First-principles data

bare W(110), reaction Hf(NMe2)4 → C8H23HfN4* + H* (by C-H scission; Hf(NMe2)4 = tetrakis(dimethylamido)hafnium) at a full inhibitor layer of butanoic acid (bound by nPrCOOH → C4H7O* + O* + ½ H2; 4.0 per nm²), less one molecule per cell,, 1.48 nm² cell, gas at 10 Pa; transition-state theory on optB88-vdW//r2SCAN+rVV10 (remark: not checked against measurements; assumes that the H is carried off; with estimated vibrations); log10 of the net turnover frequency in s⁻¹ at 150 °C, neglecting competing reactions 4.1; log10 of the net turnover frequency in s⁻¹ at 250 °C, neglecting competing reactions 3.8; log10 of the net turnover frequency in s⁻¹ at 350 °C, neglecting competing reactions 2.5
bare monoclinic HfO2(001), etch step CH3Cl(g) → CH3 (on 1 O) + Cl (on 2 Hf) (CH3Cl breaking its C-Cl bond), 1.06 nm² cell; transition-state theory on ωB97M-V//r2SCAN+rVV10 (remark: not checked against measurements; the surface is metastable, as it has a lower form); log10(rate/s⁻¹) per free site, from the gas at 1 Torr and 250 °C -8.1; log10(rate/s⁻¹) per free site, from the gas at 1 Torr and 600 °C -3.8; log10 of the rate constant (s⁻¹) from the adsorbed state at 25 °C -19.2; log10 of the rate constant (s⁻¹) from the adsorbed state at 250 °C -5.5; log10 of the rate constant (s⁻¹) from the adsorbed state at 600 °C 1.8
gaseous tetrakis(tert-butoxo)tin (Sn(OtBu)4), C atom (bonded to 3 H and C; one of 12 alike), isolated molecule; r2SCAN on r2SCAN+rVV10 geometries; net Bader charge of the carbon atom in the ground state 0.03 e; QTAIM charge of C in the presence of the core hole, including the hole's charge -1.07 e; peak-to-peak variation of the initial-state carbon 1s shift among like atoms 0.22 eV
the reaction Ni(PF3)4* → Ni(PF3)3* + PF3* on Al/Ni-terminated NiAl(110); harmonic transition-state theory on RPBE//rev-vdW-DF2 (remark: the reactant is unbound in this method, so this means little); decadic logarithm of the forward rate coefficient in s⁻¹ at 200 °C -1.8; decadic logarithm of the forward rate coefficient in s⁻¹ at 300 °C 0.9; decadic logarithm of the forward rate coefficient in s⁻¹ at 400 °C 2.9